{"formula": "bare Si0.5Ge0.5(100), with buckled dimers (p(2×2))", "case": "one impact of a neutral 50 eV Ar atom, incident at 75° from the normal, on a line that passes 1.37 Å from Ge 1.4 Å below the top and 1.78 Å from Si 0.9 Å below the top, slab at 0 K, depths below the host's highest atom, negative above it", "xc": "r²SCAN molecular dynamics", "remark": "one trajectory, not a mean", "lattice kinetic energy of the slab at time 0.8 fs [eV]": 0.00, "lattice kinetic energy of the slab at time 5 fs [eV]": 0.00, "lattice kinetic energy of the slab at time 9.2 fs [eV]": 0.00, "lattice kinetic energy of the slab at time 13.4 fs [eV]": 0.00, "lattice kinetic energy of the slab at time 17.6 fs [eV]": 0.00, "lattice kinetic energy of the slab at time 21.8 fs [eV]": 0.00}
{"formula": "β-Si3N4(0001) with 6.0 OH and 6.0 NH per nm²", "case": "one impact of a neutral 50 eV Ar atom, incident along the normal, aimed at a point 0.1 Å from the highest Si atom, on a line that passes 0.96 Å from O 1.2 Å above the top and 1.84 Å from H 1.1 Å above the top, slab at 0 K, depths below the host's highest atom, negative above it", "xc": "r²SCAN molecular dynamics", "remark": "one trajectory, not a mean", "lattice kinetic energy of the slab at time 215.9 fs [eV]": 10.32}
{"formula": "Mo(110), with half a layer of O in threefold hollows (2×1)", "case": "one impact of a neutral 25 eV Xe atom, incident along the normal, aimed at a point 0.1 Å from the highest Mo atom, on a line that passes 1.77 Å from O 1.1 Å above the top and 1.78 Å from O 1.1 Å above the top, slab at 0 K, depths below the host's highest atom, negative above it", "xc": "r²SCAN molecular dynamics", "remark": "one trajectory, not a mean", "lattice kinetic energy of the slab at time 486.2 fs [eV]": 5.95, "lattice kinetic energy of the slab at time 654.2 fs [eV]": 5.33}
{"formula": "bare Ru(0001)", "case": "one impact of a neutral 15 eV Ar atom, incident along the normal, on a line that passes 0.77 Å from Ru at the top and 1.30 Å from Ru 2.0 Å below the top, slab at 0 K, depths below the host's highest atom, negative above it", "xc": "r²SCAN molecular dynamics", "remark": "one trajectory, not a mean", "lattice kinetic energy of the slab at time 204.4 fs [eV]": 4.02}
{"formula": "Si(111), with one CH3 on each top Si atom", "case": "one impact of a neutral 50 eV Ar atom, incident along the normal, on a line that passes 1.03 Å from H 2.3 Å above the top and 1.30 Å from H 2.3 Å above the top, slab at 0 K, depths below the host's highest atom, negative above it", "xc": "r²SCAN molecular dynamics", "remark": "one trajectory, not a mean", "lattice kinetic energy of the slab at time 0.8 fs [eV]": 0.00, "lattice kinetic energy of the slab at time 5 fs [eV]": 0.00, "lattice kinetic energy of the slab at time 9.2 fs [eV]": 0.06, "lattice kinetic energy of the slab at time 13.5 fs [eV]": 0.90, "lattice kinetic energy of the slab at time 18 fs [eV]": 3.14, "lattice kinetic energy of the slab at time 22.7 fs [eV]": 5.79}
{"formula": "uncovered W(110) substrate", "case": "one impact of a neutral 50 eV Ar atom, approach at 30° from perpendicular, extrapolated incoming path passing two first-layer W atoms at 1.73 and 0.96 Å, target temperature 0 K, depth increasing inward from the highest host atom", "xc": "r²SCAN molecular dynamics", "remark": "one trajectory, not a mean", "lattice kinetic energy of the slab at time 0.8 fs [eV]": 0.00, "lattice kinetic energy of the slab at time 5 fs [eV]": 0.00, "lattice kinetic energy of the slab at time 9.2 fs [eV]": 0.00, "lattice kinetic energy of the slab at time 13.4 fs [eV]": 0.00, "lattice kinetic energy of the slab at time 17.6 fs [eV]": 0.00, "lattice kinetic energy of the slab at time 21.9 fs [eV]": 0.03}
{"formula": "clean MgO(100)", "case": "one impact of a neutral 15 eV Ar atom, 0° (normal) incidence, 1.09 Å from O and 1.11 Å from Mg, both at zero depth, 0 K, depth below the topmost host atom, negative for positions above it", "xc": "r²SCAN molecular dynamics", "remark": "the total energy wasn't well conserved; one trajectory, not a mean", "lattice kinetic energy of the slab at time 207.8 fs [eV]": 4.03}
{"formula": "uncovered Cu(100) substrate", "case": "one impact of a neutral 25 eV Ar atom, 0° off-normal, 0 K slab, initial line of flight 0.95 and 1.75 Å from two Cu atoms of the top layer, depth z positive into the slab from the outermost host atom", "xc": "r²SCAN molecular dynamics", "remark": "one trajectory, not a mean", "lattice kinetic energy of the slab at time 35.8 fs [eV]": 9.51, "lattice kinetic energy of the slab at time 48.7 fs [eV]": 9.18, "lattice kinetic energy of the slab at time 87.3 fs [eV]": 11.61, "lattice kinetic energy of the slab at time 103.9 fs [eV]": 9.43, "lattice kinetic energy of the slab at time 120.1 fs [eV]": 6.58, "lattice kinetic energy of the slab at time 152.6 fs [eV]": 4.89}
{"formula": "freestanding 1LG", "case": "one impact of a neutral 50 eV Ar atom, 0° off-normal, 0 K slab, initial line of flight 0.76 and 0.86 Å from two C atoms of the top layer, depth z positive into the slab from the outermost host atom", "xc": "r²SCAN molecular dynamics", "remark": "one trajectory, not a mean", "lattice kinetic energy of the slab at time 195.2 fs [eV]": 11.07, "lattice kinetic energy of the slab at time 236.6 fs [eV]": 13.64}
{"formula": "adsorbate-free monoclinic ZrO2(-111)", "case": "one impact of a neutral 25 eV Ar atom, along the surface normal, aiming point 0.1 Å from the uppermost Zr atom, trajectory missing O at the top by 1.71 Å and Zr 0.9 Å below the top by 0.10 Å, 0 K slab, depth d > 0 below the host's highest atom, d < 0 above it", "xc": "r²SCAN molecular dynamics", "remark": "one trajectory, not a mean", "lattice kinetic energy of the slab at time 40.9 fs [eV]": 15.41, "lattice kinetic energy of the slab at time 55.2 fs [eV]": 11.75, "lattice kinetic energy of the slab at time 67.5 fs [eV]": 9.11, "lattice kinetic energy of the slab at time 108.3 fs [eV]": 5.20, "lattice kinetic energy of the slab at time 274.4 fs [eV]": 6.48}
{"formula": "bare monoclinic HfO2(-111)", "case": "one impact of a neutral 5 eV H atom, incident along the normal, on a line that passes 0.80 Å from O 1.2 Å below the top and 1.59 Å from Hf 1.2 Å below the top, slab at 0 K, depths below the host's highest atom, negative above it", "xc": "r²SCAN molecular dynamics", "remark": "the total energy wasn't well conserved; one trajectory, not a mean", "lattice kinetic energy of the slab at time 14.6 fs [eV]": 0.31, "lattice kinetic energy of the slab at time 17.1 fs [eV]": 0.29, "lattice kinetic energy of the slab at time 31.1 fs [eV]": 0.37, "lattice kinetic energy of the slab at time 46.7 fs [eV]": 0.40, "lattice kinetic energy of the slab at time 87.5 fs [eV]": 0.99, "lattice kinetic energy of the slab at time 152.1 fs [eV]": 1.46}
{"formula": "Ge(100)-(2×1), with one Cl on each dimer atom", "case": "one impact of a neutral 25 eV Ar atom, incident along the normal, on a line that passes 0.71 Å from Ge 2.6 Å below the top and 1.29 Å from Ge 4.0 Å below the top, slab at 0 K, depths below the host's highest atom, negative above it", "xc": "r²SCAN molecular dynamics", "remark": "one trajectory, not a mean", "lattice kinetic energy of the slab at time 1.2 fs [eV]": 0.00, "lattice kinetic energy of the slab at time 7.1 fs [eV]": 0.00, "lattice kinetic energy of the slab at time 13 fs [eV]": 0.00, "lattice kinetic energy of the slab at time 19 fs [eV]": 0.04, "lattice kinetic energy of the slab at time 25.2 fs [eV]": 0.23, "lattice kinetic energy of the slab at time 31.4 fs [eV]": 0.59}
{"formula": "initially bare TiN(100), after adding 8.4 Cl per nm²", "case": "one impact of a neutral 50 eV Ar atom, incident along the normal, aimed at a point 0.1 Å from the highest atom, which is Cl, on a line that passes 0.10 Å from Cl 2.2 Å above the top and 0.10 Å from Ti at the top, slab at 0 K, depths below the host's highest atom, negative above it", "xc": "r²SCAN molecular dynamics", "remark": "one trajectory, not a mean", "lattice kinetic energy of the slab at time 45.4 fs [eV]": 21.78, "lattice kinetic energy of the slab at time 70 fs [eV]": 15.98, "lattice kinetic energy of the slab at time 94.6 fs [eV]": 12.53, "lattice kinetic energy of the slab at time 119.5 fs [eV]": 13.34, "lattice kinetic energy of the slab at time 164 fs [eV]": 12.60, "lattice kinetic energy of the slab at time 186.5 fs [eV]": 11.28}
{"formula": "low-cristobalite SiO2(101) carrying 4.9 non-geminal silanols per nm², with 2.5 HCl per nm² added", "case": "one impact of a neutral 25 eV Ar atom, incident along the normal, aimed at a point 0.1 Å from the highest Si atom, on a line that passes 1.16 Å from H 0.5 Å above the top and 0.81 Å from O 0.1 Å below the top, slab at 0 K, depths below the host's highest atom, negative above it", "xc": "r²SCAN molecular dynamics", "remark": "the total energy wasn't well conserved; one trajectory, not a mean", "lattice kinetic energy of the slab at time 346 fs [eV]": 4.66, "lattice kinetic energy of the slab at time 508 fs [eV]": 2.73}
{"formula": "bare α-Al2O3(0001)", "case": "one impact of a neutral 25 eV Ar atom, incident along the normal, aimed at a point 0.1 Å from the highest Al atom, on a line that passes 0.10 Å from Al at the top and 1.61 Å from O 0.1 Å below the top, slab at 0 K, depths below the host's highest atom, negative above it", "xc": "r²SCAN molecular dynamics", "remark": "one trajectory, not a mean", "lattice kinetic energy of the slab at time 87.6 fs [eV]": 8.55, "lattice kinetic energy of the slab at time 108.6 fs [eV]": 7.04, "lattice kinetic energy of the slab at time 129.6 fs [eV]": 7.13, "lattice kinetic energy of the slab at time 150.6 fs [eV]": 7.76, "lattice kinetic energy of the slab at time 171.6 fs [eV]": 5.66, "lattice kinetic energy of the slab at time 213.6 fs [eV]": 5.12}
{"formula": "free monolayer of h-BN", "case": "one impact of a neutral 25 eV Cl atom, incident along the normal, on a line that passes 0.71 Å from B at the top and 0.73 Å from N at the top, slab at 0 K, depths below the host's highest atom, negative above it", "xc": "r²SCAN molecular dynamics", "remark": "one trajectory, not a mean", "lattice kinetic energy of the slab at time 323.4 fs [eV]": 10.61, "lattice kinetic energy of the slab at time 364.9 fs [eV]": 9.33}